DFT results

According to HSE06, In$_{3}$Ni$_{2}$ in Immm has a calculated bandgap of 0.00 eV.
According to HSE06, Cu$_{2}$InScO$_{4}$ in P2/m (fixed Cu$_{2}$InAlO$_{4}$ cell) has a calculated bandgap of 3.08 eV.
According to optB88-vdW, SnHfS$_{4}$ in R3m has a calculated bandgap of 0.20 eV.
At the HSE06 level, CsKBi2O5 in P1 shows a calculated bandgap of 2.30 eV.
According to r2SCAN, VPd3 in Pm-3m (+1.5% uniaxial strain along [111]) (remark: not the ground state) has a calculated bandgap of 0.00 eV.
According to r2SCAN, Rb$_{2}$PdCdHgCl$_{8}$ in Cm has a calculated bandgap of 2.02 eV.
According to LDA, CaLaPd$_{2}$As$_{2}$ in P-3m1 ([11-20] axis strained uniaxially by +3.6%) has a calculated bandgap of 0.00 eV.
At the HSE06 level, HfOS in P4/nmm shows a calculated bandgap of 1.95 eV.
According to optB88-vdW, TiMg in P4/nmm has a calculated bandgap of 0.00 eV.
According to HSE06, RuRh$_{3}$ in I4/mmm has a calculated bandgap of 0.00 eV.
According to r2SCAN, IrCo$_{2}$Si$_{3}$ in P4/mmm has a calculated bandgap of 0.00 eV.
According to r2SCAN+SOC, FeO in P4$_{2}$/mmc (remark: not the ground state) has a calculated bandgap of 0.00 eV.
According to mTASK, K$_{3}$Cl$_{2}$Br in P-3m1 has a calculated bandgap of 9.81 eV.
According to r2SCAN, Mo2IrZn in P4/mmm has a calculated bandgap of 0.00 eV.
At the GW (G₀W₀@r2SCAN) level, NaAgCdGeO4 in I-4 shows a calculated bandgap of 2.25 eV.
According to r2SCAN0, InAl3P2As2 in R3m (-1% biaxial strain in the (0001) plane) has a calculated bandgap of 2.72 eV.
According to SCAN, Si$_{7}$C in Pmm2 ([010] axis strained uniaxially by +2.4%) has a calculated bandgap of 0.00 eV.
According to HSE06, Ga$_{3}$BN$_{3}$P in P3m1 has a calculated bandgap of 1.42 eV.
At the HSE06 level, CaGa$_{3}$ in Pm-3m shows a calculated bandgap of 0.00 eV.
According to HSE06, ordered CsGaBr$_{1.5}$Cl$_{1.5}$ in P1 has a calculated bandgap of 4.54 eV.
At the r2SCAN0 level, Zr$_{2}$N$_{2}$O in I4/mmm (under biaxial strain of -0.8% in the (001) plane) shows a calculated bandgap of 3.85 eV.
According to r2SCAN+rVV10, Zr$_{2}$SnS$_{2}$Se$_{4}$ in P3m1 ([11-20] axis strained uniaxially by +1.2%) has a calculated bandgap of 0.53 eV.
According to rVV10, In3GaS4 in R3m has a calculated bandgap of 0.37 eV.
At the r2SCAN+rVV10 level, Ni2Al in Cmc21 (at 10 GPa) shows a calculated bandgap of 0.00 eV.
At the B1WC level, ordered CuIn$_{0.5}$Ga$_{0.5}$O$_{2}$ in Pnnm shows a calculated bandgap of 1.89 eV.
At the optB88-vdW level, TaW$_{3}$ in P2/m shows a calculated bandgap of 0.00 eV.
According to HSE06, NbV$_{3}$Se$_{10}$ in P1 has a calculated bandgap of 0.00 eV.
At the HSEsol+SOC level, ScZrP in P4/nmm shows a calculated bandgap of 0.00 eV.
At the r2SCAN level, V$_{2}$O in P-3m1 (fixed Ti$_{2}$O cell) shows a calculated bandgap of 0.00 eV.
At the LAK level, Zn$_{3}$S$_{2}$Te in P6$_{3}$mc shows a calculated bandgap of 1.02 eV.
At the AM05 level, SrMgAgSn$_{2}$ in I-4m2 ([001] axis strained uniaxially by -1.5%) shows a calculated bandgap of 0.00 eV.
According to PBEsol, ordered LiMg$_{0.5}$Hg$_{0.5}$F$_{3}$ in R3 (+3% strain along the [0001] axis, no transverse cell relaxation) has a calculated bandgap of 2.96 eV.